DFT results

Within r2SCAN+rVV10, the reaction BuSH → SBu* + H* (by S-H scission; BuSH = butanethiol) on hydroxylated m-HfO₂(1̄11) (2.3 terminal OH/nm², 2.3 bridging OH/nm²) (1.31 nm² of surface per supercell) is found to have a transition-state Bader charge of the reacting Hf atom of 2.69 e, a transition-state Bader charge of the reacting O atom of -1.23 e, a transition-state Bader charge of the reacting S atom of -0.48 e and a transition-state Bader charge of the reacting H atom of 0.43 e.